Calculated properties

## C2H4 adsorbed on Si0.5Ge0.5(100)-(2×1), with one H on each dimer atom, coverage 0.82 per nm², intact
r2SCAN+rVV10 results
remark: one random arrangement of the alloy; at best metastable, as a reacted form is lower in r2SCAN+rVV10
minimum non-bonding separation of adsorbate H from surface Ge: 3.33 angstrom
largest change in C-H bond length on adsorption: 0.003 angstrom
largest C-C bond length change upon adsorption: 0.000 angstrom

## the reaction Si3H8* + F* → SiH3SiH2SiH2* + HF* on Si-terminated tetragonal MoSi2(112)
rev-vdW-DF2 results
breaking Si-H bond distance at the TS: 1.91 angstrom
dTS(H-F), forming bond: 1.27 angstrom
rigid-slab imaginary frequency at the first-order saddle point, given as a positive number: 1134 cm⁻¹
net Bader charge on the adsorbate in the activated complex: -0.53 e
zero-point vibrational energy correction to the forward reaction barrier: -0.11 eV

## interstitial oxygen in amorphous indium gallium zinc oxide (In:Ga:Zn = 4:1:1), charge 0, as a peroxide ion, with O bonded to In at 2.12 Å, In at 2.29 Å, and O bonded to Ga at 2.07 Å, In at 2.17 Å, In at 2.49 Å
DFT (r2SCAN) results
remark: a learned potential made the glass
bond length d(O-O): 1.499 angstrom
highest defect-mode frequency in the harmonic, fixed-host approximation: 841 cm⁻¹
mean q_Bader of that O: -0.70 e

## shorted FeCAP made of (001)-oriented Pca21 Hf0.5Zr0.5O2 and (111)-oriented, titanium-terminated TiN electrodes, 8 cation planes thick, ordered alloy, rock-salt TiN strained to fit the film, abrupt single-domain model, polarization counted from cubic fluorite, with 1 O removed for each outermost cation at its top interface, polarized toward the top interface
LDA on r2SCAN+rVV10 geometries results
remark: not checked against measurements; a band edge is near the Fermi level in r2SCAN+rVV10, so carriers may spill into the film
out-of-plane electric field E_film (negative if opposed to the polarization P): -2.7 MV/cm

## gaseous ZrFCl2⁻, singlet, anion of: dichlorofluorozirconium
ωB97M-V//ωB97X-D3(BJ) results
remark: a ground state's spin is unsure
electronic energy difference (triplet minus singlet): 0.23 eV

## InGaZnO4 in the amorphous state, O atom (neighbours In at 2.07 Å (which has 6 O), In at 2.12 Å (6 O), In at 2.21 Å (6 O)), pristine, quenched model 6, 1 eV broadening, energies calibrated against the measured ZnO peak
LAK with a full core hole on r2SCAN geometries results
remark: such values missed their lab check; a learned potential made the glass
O K-edge absorption onset at a cross section of 0.25 Mb: 531.25 eV
centre of gravity of the oxygen K-edge X-ray absorption spectrum over 528–548 eV: 537.85 eV
energy position of peak 1 of 2 in the O K-edge X-ray absorption near-edge structure: 533.1 eV
absorption peak position E_peak at the O K edge (peak 2 of 2): 537.2 eV

## clean (110) surface of tungsten, reaction [C5H4N]* + MoO2Cl2 → Cl* + [C5H4N]MoO2Cl* at a full inhibitor layer of pyridine (bound by pyridine → C5H4N* + ½ H2; 4.7 per nm²), less one molecule per cell,, cell footprint 1.48 nm²
optB88-vdW//r2SCAN+rVV10 results
remark: not checked against measurements; from a constrained structure, not a true saddle
saddle-point energy relative to the isolated reactants: -1.95 eV
activation barrier from the adsorbed state: 0.10 eV

## B2H6 adsorbed on fluorinated α-Al2O3(0001), with 15.3 bridging F per nm², coverage 0.73 per nm², intact
HSE06-D3//r2SCAN+rVV10 results
remark: not checked against measurements
energy of adsorption, negative when adsorption is favorable: -0.26 eV

## isolated neutral V–Ta atom pair, unrestricted formalism, lowest electronic state obtained
scalar-relativistic r2SCAN results
⟨S²⟩ at 1.3 Å: 0.00
⟨S²⟩ at 1.4 Å: 0.00
⟨S²⟩ at 1.5 Å: 2.01
⟨S²⟩ at 1.6 Å: 2.01
⟨S²⟩ at 1.8 Å: 1.14
⟨S²⟩ at 2 Å: 1.37

## amorphous Si3N4 with 4.3 NH2 and 4.3 NH per nm², etch step (*N)2(*NH)Si(NH2) + HCl(g) → (*N)2(*NH)SiCl + NH3(g) (HCl replacing NH2), at the Si that starts bonded to N at 1.71, N at 1.71, N at 1.81 and N at 1.85 Å, whose 1.71 Å bond breaks, 1.16 nm² cell
HSE06-D3(BJ)//r2SCAN+rVV10 results
remark: its edge-sharing tetrahedra may be unusually reactive; one patch of a glass that a learned potential made; one site of one small amorphous model; the surface is metastable, as it has a lower form
calculated thin-slab E_gap incl. surface states after reaction and desorption of any volatile product: 4.54 eV
E_HOMO − E_vac of the slab (after the step, any gaseous product desorbed): -5.49 eV
slab LUMO energy vs. vacuum after reaction, with any gas-phase product removed: -0.95 eV

## zinc blende GaN with Mg on 4.17% of the cation sites and Nb on 2.08% of the cation sites, stress-free, one quasi-random Ga45Mg2NbN48 cell
HSE06 on r2SCAN+rVV10 geometries results
remark: this method missed its lab check
calculated band gap Eg (counting any defect levels): 2.76 eV

## gaseous bis(benzene)molybdenum (Mo(C6H6)2), Mo atom (bonded to 12 C), isolated gas-phase molecule
PBEsol ΔSCF on r2SCAN+rVV10 geometries results
remark: its lab check passed, but lacked some of these elements; less sure for a transition metal in a compound
core-level Mo 3d5/2 binding-energy shift (relative to Mo bonded to 6 C in gaseous hexacarbonylmolybdenum): -2.23 eV

## α-cristobalite SiO2(101) with 4.9 single silanols per nm², O atom (in C4H11O2Si; bonded to C and Si; accepting an H bond from O) of the adsorbed product of the step O-Si(nPr)(OMe)2* + H2O → O-Si(nPr)(OH)(OMe)* + MeOH (earlier: Si(nPr)(OMe)3 binds at O-H and loses OMe as MeOH), coverage 0.61 per nm²
r2SCAN+rVV10 results
remark: the product may have lower forms
bond distance R(O–C): 1.43 angstrom
bond distance R(O–Si): 1.64 angstrom
length of the hydrogen bond accepted from oxygen, measured between H and the acceptor: 1.94 angstrom
vertical distance above the highest heavy atom of the adsorbate-free surface: 1.4 angstrom

## wurtzite ZnO (P63mc), interstitial H, in its lowest form at each charge
hybrid DFT (HSE06) results
remark: not checked against measurements
E_f(strained) − E_f(unstrained) for q = +1 at EF = E_VBM, hydrostatic ΔV/V0 = -1.5%: 126 meV
E_f(strained) − E_f(unstrained) for q = +1 at EF = E_VBM, hydrostatic ΔV/V0 = +1.5%: -124 meV
strain-induced shift in formation energy under -2% in-plane biaxial strain on (001), q = +1, EF = E_VBM: 186 meV
strain-induced shift in formation energy under +2% in-plane biaxial strain on (001), q = +1, EF = E_VBM: -183 meV
ΔE^f (q = +1, EF = Ev, σ ∥ [100], ε = -1%): 42 meV
ΔE^f (q = +1, EF = Ev, σ ∥ [100], ε = +1%): -10 meV

## Mg-Zr co-doped wurtzite AlN with 8.33% Mg and 8.33% Zr on the cation sites, fully relaxed Al40Mg4Zr4N48 supercell, one special quasi-random structure
DFT (r2SCAN) results
remark: the same calculation in r2SCAN+rVV10 missed its lab check
squared thickness-mode coupling factor k_t²: 10.3 %

## gas-phase dissociative ionization e⁻ + AlH3(py) → AlH3⁺ + pyridine + 2 e⁻, py: pyridine
B2GP-PLYP-D3(BJ)//ωB97X-D3(BJ) results
remark: not checked against measurements
0 K thermochemical threshold energy: 11.59 eV

## Si segregant at the O-terminated Cu(111)/SiO2(0001) coincidence interface (SiO2 as α-quartz), solute replacing the most open Cu atom, one per 0.66 nm², 4:1 surface-cell coincidence, 0° rotation, strain on SiO2 2.8% and 2.8%
DFT (r2SCAN) results
remark: not checked against measurements; an idealized interface, with no sites tried inside the SiO2
ΔE_seg (bulk Cu substitutional reference, negative = exothermic segregation): -1.64 eV

## isolated neutral I–Re atom pair, collision: head-on, energy: CM frame, electronic state: lowest found
scalar-relativistic PBE0 results
remark: not checked against measurements
distance of closest approach at 300 eV: 1.012 angstrom
distance of closest approach at 1000 eV: 0.756 angstrom
distance of closest approach at 3000 eV: 0.557 angstrom

## O3* → O2* + O* on Rh(111) already carrying 4.0 × 10¹⁴ Cl adatoms/cm², 1.01 nm² of surface per periodic cell
harmonic transition-state theory on r2SCAN+rVV10//rev-vdW-DF2 results
remark: the same calculation in rev-vdW-DF2 missed its lab check on clean surfaces' barriers; a stray imaginary mode, so a lower structure may lie near; no saddle was found on the path; the slab's lower magnetic state isn't used
log10 kb (s⁻¹ per site, unit coverages) at 300 °C: -7.3
log10 of the reactive uptake coefficient at 300 °C, excluding site blocking by the layer: 0.0

## isolated neutral Ar–Ca atom pair, lowest-lying state found, measured from the free-atom dissociation limit
scalar-relativistic Hartree-Fock results
remark: not checked against measurements
interatomic potential at 0.5 Å: 841.7 eV
interatomic potential at 0.6 Å: 517.1 eV
interatomic potential at 0.7 Å: 340.1 eV
interatomic potential at 0.8 Å: 220.4 eV
interatomic potential at 0.9 Å: 144.1 eV
interatomic potential at 1 Å: 98.11 eV

## gas-phase reaction AlH2(dmap) → AlH(CH3N(CH3)CH2CH(CH2)O) + H2, dmap: 1-dimethylamino-2-propoxide
RPBE//PBE0-D3(BJ) results
remark: the same calculation in ωB97M-V missed its lab check on main-group barriers
transition-state enthalpy relative to reactants at 298 K, one step: 234.8 kJ/mol

## WF3⁻ + Cl dissociation channel of isolated WF3Cl⁻
ωB97M-V//ωB97X-D3(BJ) results
remark: not checked against measurements
D(0 K): 5.02 eV

## a-InZnO (In:Zn = 2:1), In atom (neighbours O at 2.07, 2.07, 2.11, 2.16 and 2.36 Å; nearest metal Zn at 3.11 Å; 2.34 Å from the defect) at an O vacancy (charge +2; the missing O was bonded to 4 In; nearest metals In at 2.0 Å, In at 2.1 Å, In at 2.3 Å, In at 2.6 Å and In at 3.4 Å)
LAK ΔSCF on r2SCAN geometries results
remark: not checked against measurements; a learned potential made the glass; without the cell's charged background, about 0.2 eV higher per unit of positive charge
EB(In 3d) − ⟨EB(In 3d, defect-free film)⟩: 0.15 eV

## a-GaZnO (Ga:Zn = 1:5), metal with a share of the trapped electrons at an O vacancy holding one H (charge -1; with two electrons trapped on metals)
DFT (r2SCAN) results
remark: such values missed their lab check; a learned potential made the glass; some sites may ionize in a larger cell; most sites are probably less stable than at charge +1
average absolute value of e²qQ/h (C_Q) for ⁶⁷Zn at 9 such sites occupied by zinc: 25.1 MHz
smallest absolute ⁶⁷Zn quadrupole coupling constant C_Q among 9 sites occupied by Zn: 9.7 MHz
highest absolute value of C_Q(⁶⁷Zn) across 9 Zn-occupied sites: 46.7 MHz
spread (1 s.d.) in the absolute value of the nuclear quadrupole coupling constant C_Q of ⁶⁷Zn among 9 sites where the atom is zinc: 13.7 MHz